Calculations on the (Hᵢ + Si_La) complex in hexagonal La₂O₃ (charge +1, spin 1/2, about C1 symmetry, nucleus: La with 7 O at 2.34 to 2.80 Å, 3.85 Å from the atom with the most spin) with PBEsol on HSE06 geometries (remark: hardly checked against measurements for such a metal; this charge is never the stable one; probably depends on the cell's size; the orbital term is left out, and may be large; the isotropic part lacks core polarization) yield an isotropic hyperfine constant a_iso of ¹³⁹La of 25.7 MHz and an anisotropic ¹³⁹La hyperfine coupling constant b (A∥ = a + 2b) of -0.34 MHz.